Simulation summary

compound; space group; system; theory; remark; result
InSbNi2O6; R3; Zn replacing Ni (site 1 of 2), 25% Zn substitution; DFT-PBE; not the ground state; "net spin magnetisation per cell 6 μ_B; maximum local spin moment 1.579 μ_B"
ordered Hf0.75Zr0.25O2; I-42m; Cu replacing Hf (site 1 of 2), sublattice concentration 1/6; DFT-PBEsol; -; "net spin magnetisation per cell 1 μ_B; maximum local spin moment 0.350 μ_B"
wurtzite GaN; -; neutral N vacancy, supercell size: 36 atoms; DFT-PBE; doubtful; "net spin magnetisation per cell 0.481 μ_B; maximum local spin moment 0.014 μ_B"
Mo2STe3; P-3m1; P substituting for S, 16.7% P; DFT (LDA); doubtful; "net spin magnetisation per cell 0.109 μ_B; maximum local spin moment 0.018 μ_B"
MnVSr3O8; R3m; neutral Sr vacancy (site 1 of 3), supercell size: 26 atoms; DFT (r2SCAN); doubtful: the moment doesn't fit the electron count, so bands are partly filled on this k-mesh; "net spin magnetisation per cell 2.125 μ_B; maximum local spin moment 1.155 μ_B"
bütschliite CaK2C2O6; -; Al replacing C, 25% Al substitution; DFT-PBEsol; doubtful: the moment doesn't fit the electron count, so bands are partly filled on this k-mesh; "net spin magnetisation per cell 0.774 μ_B; maximum local spin moment 0.214 μ_B"
ordered SnSe1.5S0.5; -; vanadium replacing Sn (next to 6 Se) in a sheet, sublattice concentration 1/12; DFT (r2SCAN); doubtful; net spin magnetisation per cell 1 μ_B
ordered MoSe1.5Te0.5; P3m1; neutral Mo vacancy (next to 3 Se and 3 Te), supercell size: 24 atoms; r2SCAN+rVV10; doubtful: the moment doesn't fit the electron count, so bands are partly filled on this k-mesh; "net spin magnetisation per cell 0.734 μ_B; maximum local spin moment 0.089 μ_B"
HfSnGe2Si2N8; P1; neutral Ge vacancy (site 1 of 2), 28-atom cell; WC; -; "net spin magnetisation per cell 2 μ_B; maximum local spin moment 0.389 μ_B"
ZrTiSrBaO6; F-43m; Bi replacing Ti, sublattice concentration 1/4; DFT (r2SCAN); doubtful; "net spin magnetisation per cell 0.474 μ_B; maximum local spin moment 0.085 μ_B"
beta-SnAg8Se6; -; Co replacing Ag (site 3 of 5), sublattice concentration 1/16; DFT-PBE; doubtful: the moment doesn't fit the electron count, so bands are partly filled on this k-mesh; "net spin magnetisation per cell 2.111 μ_B; maximum local spin moment 1.770 μ_B"
ordered WS1.5Se0.5; P3m1; P replacing S (site 1 of 3), 16.7% P substitution; optB88-vdW; doubtful; "net spin magnetisation per cell 0.147 μ_B; maximum local spin moment 0.081 μ_B"
HgCdSTe; Pmm2; Au replacing Cd, +2% equibiaxial strain parallel to (001), a {001} plane of the underlying tetragonal lattice, Au doping level 12.5%; DFT-PBE; doubtful: the moment doesn't fit the electron count, so bands are partly filled on this k-mesh; "net spin magnetisation per cell 0.700 μ_B; maximum local spin moment 0.093 μ_B"
ordered Cd0.5Zn0.5S; P3m1; neutral Cd vacancy, supercell size: 36 atoms; DFT-PBEsol; doubtful: the moment doesn't fit the electron count, so bands are partly filled on this k-mesh; "net spin magnetisation per cell 1.201 μ_B; maximum local spin moment 0.147 μ_B"
wurtzite BN; -; neutral interstitial H, biaxially strained by +2.4% in the (0001) plane, cell of 48 atoms; DFT (LDA); -; "net spin magnetisation per cell 1 μ_B; maximum local spin moment 0.317 μ_B"
W2MoS6; -; Bi substituting for W (site 1 of 2) in a sheet, 25% Bi; DFT (LDA); doubtful; "net spin magnetisation per cell 0.002 μ_B; maximum local spin moment 0.001 μ_B"
ordered Sc0.75Al0.25N; I4/mmm; neutral N vacancy (next to 1 Al and 5 Sc), supercell size: 32 atoms; DFT-PBE; doubtful; "net spin magnetisation per cell 0.122 μ_B; maximum local spin moment 0.009 μ_B"
ordered InSe0.5S0.5; P-6m2; Cl replacing Se, sublattice concentration 1/8; PBE+D3(BJ); doubtful: the moment doesn't fit the electron count, so bands are partly filled on this k-mesh; "net spin magnetisation per cell 0.556 μ_B; maximum local spin moment 0.037 μ_B"
BPS4; I-4; Ge substituting for B, 1 in 5; DFT-PBE; -; "net spin magnetisation per cell 1 μ_B; maximum local spin moment 0.165 μ_B"
MnSe; R-3m; I replacing Se, sublattice concentration 1/14; DFT-PBEsol; doubtful; "net spin magnetisation per cell 0.001 μ_B; maximum local spin moment 3.944 μ_B"
ZnSiN2; P3m1; Cu replacing Zn, sublattice concentration 1/9; DFT (LDA); -; "net spin magnetisation per cell 1 μ_B; maximum local spin moment 0.311 μ_B"
α-BeI2; Ibam; B replacing Be, 10% B substitution; DFT (LDA); doubtful; net spin magnetisation per cell 1 μ_B
ZnMgSi2N4; Pc; neutral N vacancy (site 4 of 4), supercell size: 32 atoms; PBEsol+D3; -; "net spin magnetisation per cell 1 μ_B; maximum local spin moment 0.160 μ_B"
cubic GaP; -; neutral Ga interstitial, supercell size: 32 atoms; DFT-PBEsol; doubtful; "net spin magnetisation per cell 0.333 μ_B; maximum local spin moment 0.010 μ_B"